Simulation summary

[BEEF-vdW] CeGa6Pd (No. 123), substitutional Ge on the Ga site (next to 5 Ga), 1 of 24 replaced (remark: doubtful: the cells may be in different spin or electronic states, so their differences needn't come from the stated change): net μ_spin per cell = 3.518 μ_B